First-principles data

Task: estimate the HSE06 result for the (10-11) surface of Pt2Sn3 (space group R-3c, No. 167) (slab thickness = 8.3 Å) (remark: doubtful: it includes the strain energy of another functional's geometry).
Answer: surface energy per unit area 1.01 J/m2

Q: What does HSE12s give for the (110) surface of Heusler ScNi2Ga (slab thickness = 8.4 Å) (remark: doubtful: it includes the strain energy of another functional's geometry)?
A: The surface energy per unit area is 1.44 J/m2.